{"compound": "LiMoNF₅", "space_group": "P1̄", "method": "r2SCAN", "formation energy [eV/atom]": -2.5}